A surface Al atom (bonded to 4 O, and to Cl of the adsorbate; 1.0 Å below the adsorbate-free surface's top heavy atom) beside reacted AlMe2Cl (split into C2H6Al (on Al and O) and Cl (on Al)) on bare non-crystalline Al<sub>2</sub>O<sub>3</sub> (surface concentration Γ = 0.90 nm⁻²) was studied in r²SCAN+rVV10 (remark: one small patch, and a learned potential made the glass; other products may be lower), where its Al-O bond length (min) equals 1.81 Å, its length of the longest aluminum–oxygen bond equals 1.91 Å and its surface–adsorbate Al–Cl bond length equals 2.21 Å.